Simulation summary

At the r2SCAN+U shifted to the HSE06 gap level, Mn2MgSb4O12 [#1] shows a refractive index n (λ → ∞) of 1.97, an ion-clamped dielectric constant of 3.88, a refractive index at 589 nm of 2.03, a Δn(λ → ∞) of 0.093, a birefringence at 589 nm of 0.091 and an Abbe value of 19. According to r2SCAN shifted to the HSE06 gap, WSr2O5 [#15] has a refractive index n (λ → ∞) of 2.03, an ion-clamped dielectric constant of 4.14, a refractive index at 589 nm of 2.09, a Δn(λ → ∞) of 0.072, a birefringence at 589 nm of 0.074 and an Abbe value of 24. At the r2SCAN shifted to the HSE06 gap level, La3NpO7 [P-1] shows a refractive index n (λ → ∞) of 1.99, an ion-clamped dielectric constant of 3.94, a refractive index at 589 nm of 2.02, a Δn(λ → ∞) of 0.064, a birefringence at 589 nm of 0.061 and an Abbe value of 36. At the r2SCAN shifted to the HSE06 gap level, Mg4SiS6 [#9] shows a refractive index n (λ → ∞) of 2.09, an ion-clamped dielectric constant of 4.35, a refractive index at 589 nm of 2.15, a Δn(λ → ∞) of 0.015, a birefringence at 589 nm of 0.017 and an Abbe value of 25. According to r2SCAN shifted to the HSE06 gap, perovskite calcium zirconium sulfide has a refractive index n (λ → ∞) of 2.79, an ion-clamped dielectric constant of 7.79, a refractive index at 589 nm of 3.34, a Δn(λ → ∞) of 0.073, a birefringence at 589 nm of 0.146 and an optical absorption edge at 1 μm⁻¹ (direct transitions only) of 2.17 eV. According to r2SCAN+U+rVV10 shifted to the HSE06 gap, MnFr2Br6 [#225] has a refractive index n (λ → ∞) of 2.24, an ion-clamped dielectric constant of 5.03, a refractive index at 589 nm of 1.26, an optical absorption edge at 1 μm⁻¹ (direct transitions only) of 1.56 eV, a calculated absorption onset relative to the band gap of 0.25 eV and an optical absorption edge at 10 μm⁻¹ (direct transitions only) of 1.67 eV. At the r2SCAN shifted to the HSE06 gap level, Bi4Pt4Ti3 [#121] shows a refractive index n (λ → ∞) of 4.58, an ion-clamped dielectric constant of 20.9, a refractive index at 589 nm of 5.29, a Δn(λ → ∞) of 0.189, a birefringence at 589 nm of 0.064 and an optical absorption edge at 1 μm⁻¹ (direct transitions only) of 1.41 eV. At the r2SCAN shifted to the HSE06 gap level, Hf7ZrO16 [I-4m2] shows a refractive index n (λ → ∞) of 2.11, an ion-clamped dielectric constant of 4.45, a refractive index at 589 nm of 2.14, a Δn(λ → ∞) of 0.089, a birefringence at 589 nm of 0.095 and an Abbe value of 49. According to r2SCAN+rVV10 shifted to the HSE06 gap, TaBa3NaS6 [#167] has a refractive index n (λ → ∞) of 2.49, an ion-clamped dielectric constant of 6.20, a refractive index at 589 nm of 2.90, a Δn(λ → ∞) of 0.036, a birefringence at 589 nm of 0.137 and an optical absorption edge at 1 μm⁻¹ (direct transitions only) of 2.23 eV. At the r2SCAN shifted to the HSE06 gap + SOC level, YPbTlBr6 [#163] shows a refractive index n (λ → ∞) of 2.02, an ion-clamped dielectric constant of 4.10, a refractive index at 589 nm of 2.12, a Δn(λ → ∞) of 0.054, a birefringence at 589 nm of 0.065 and an Abbe value of 14. At the r2SCAN+rVV10 shifted to the HSE06 gap level, MgCaSrSbP [#36] shows a refractive index n (λ → ∞) of 2.83, an ion-clamped dielectric constant of 8.02, a refractive index at 589 nm of 3.35, a Δn(λ → ∞) of 0.043, a birefringence at 589 nm of 0.195 and an optical absorption edge at 1 μm⁻¹ (direct transitions only) of 1.66 eV. At the r2SCAN+rVV10 shifted to the HSE06 gap level, YAgTe2 [P-421m] shows a refractive index n (λ → ∞) of 3.05, an ion-clamped dielectric constant of 9.30, a refractive index at 589 nm of 3.72, a Δn(λ → ∞) of 0.096, a birefringence at 589 nm of 0.081 and an optical absorption edge at 1 μm⁻¹ (direct transitions only) of 1.96 eV. According to r2SCAN shifted to the HSE06 gap, PuZn3Cs2F12 [#166] has a refractive index n (λ → ∞) of 1.52, an ion-clamped dielectric constant of 2.31, a refractive index at 589 nm of 1.53, a Δn(λ → ∞) of 0.028, a birefringence at 589 nm of 0.029 and an Abbe value of 56. At the r2SCAN shifted to the HSE06 gap + SOC level, K6AtCl5 [#12] shows a refractive index n (λ → ∞) of 1.61, an ion-clamped dielectric constant of 2.59, a refractive index at 589 nm of 1.64, a Δn(λ → ∞) of 0.002, a birefringence at 589 nm of 0.002 and an Abbe value of 34. According to r2SCAN+rVV10 shifted to the HSE06 gap, C12H16CdN2O8 [#12] has a refractive index n (λ → ∞) of 1.69, an ion-clamped dielectric constant of 2.86, a refractive index at 589 nm of 1.72, a Δn(λ → ∞) of 0.298, a birefringence at 589 nm of 0.331 and an Abbe value of 30. According to r2SCAN shifted to the HSE06 gap, Ac3CrN5 [I4/mcm] has a refractive index n (λ → ∞) of 2.85, an ion-clamped dielectric constant of 8.11, a refractive index at 589 nm of 3.20, a Δn(λ → ∞) of 0.084, a birefringence at 589 nm of 0.216 and an optical absorption edge at 1 μm⁻¹ (direct transitions only) of 1.92 eV.